Calculated properties

wurtzite aluminum nitride, complex of a substitutional Ge impurity at the Al site and a substitutional Li impurity at the Al site, charge 0, spin 1/2, about Cs symmetry, nucleus: Al with 4 N at 1.87 to 1.91 Å, 1.89 Å from the atom with the most spin, mean of 2 alike | PBEsol on HSE06 geometries | quadrupole coupling eQVzz/h of ²⁷Al: 5.20 MHz | net spin on the atom (in its Voronoi cell): -0.001 electrons
α-alumina, substitutional Nb impurity at the Al site, charge 0, spin 1, about C3 symmetry, nucleus: Al with 6 O at 1.84 to 1.97 Å, 2.86 Å from the atom with the most spin, mean of 3 alike | HSE06 | quadrupole coupling eQVzz/h of ²⁷Al: -2.16 MHz | field-gradient asymmetry η: 0.58 | net spin on the atom (in its Voronoi cell): 0.005 electrons | net p spin on the atom (in its PAW sphere): -0.001 electrons | net d spin on the atom (in its PAW sphere): 0.001 electrons